Calculated properties

Crystal  Symmetry  Case  Theory  Largest local magnetic moment (spin contribution) [μB]
CsCrVCl6  P312  (11-20) face, 6.2 Å film  HSE06  3.524
SrMnF6  R-3m  (11-20) face, 10.7 Å film  HISS  2.668